Simulation summary

MS0 gives MgLa3Ce3Sn (P-4m2) (remark: doubtful: the cell and its end members may not have kept one structure) a mixing enthalpy with respect to P4/mmm MgLa6Sn and P4/mmm MgCe6Sn of 34.58 meV per atom.